Computed values

Formula & Space group & Case & Method & Remark & Result \\
\hline
SrIn2P2 & R-3m & As substituting for P, 1 in 14 & vdW-DF3-opt1 & doubtful: it includes the strain energy of another functional's geometry & substitution energy -0.01 eV \\
C3Hf5N3Zr & Amm2 & - & DFT-HSE06 & - & density of states N(E) averaged over approximately EF ± 0.4 eV 0.180 states/eV per atom \\
Zr3TiSe8 & R-3m & sheet, 1 layer & rVV10 & - & cleaving energy 0.36 J m⁻² \\
O2Se3Y4 & C2/m & point defect S_Se (6-fold site), 1 in 9 & r2SCAN+rVV10+SOC & doubtful: it includes the strain energy of another functional's geometry & substitution energy -0.75 eV \\
HfWSi2C4 & P3m1 & (11-20) surface, 8.0 Å film & DFT-PBEsol & - & surface energy γ 1.74 J m⁻² \\
CrHfP & Pnma & (001) surface plane, 14.9 Å film & DFT-PBEsol & - & density of states N(E) averaged over approximately EF ± 0.2 eV 0.772 states/eV per atom; spin polarisation in the vicinity of the Fermi level 32.04 %; highest spin moment of any atom 0.809 μ_B \\
AgLa3Mg2 & C2/m & point defect Hf_La (next to 4 Ag, 6 La and 4 Mg), 1 in 12 & DFT-r2SCAN & - & lattice constant a 5.552 Å; b-axis length 16.28 Å; length of lattice vector c 3.879 Å; mean dopant-site bond length (CN = 14) 3.414 Å; relative change in volume per atom -3.039 % \\
ordered Sn0.125Ge0.75Si0.125 & Amm2 & neutral point defect Ge_Sn, 32-atom cell, from the pure elements & SCAN+rVV10 & doubtful: it includes the strain energy of another functional's geometry & defect formation enthalpy ΔHf -0.30 eV \\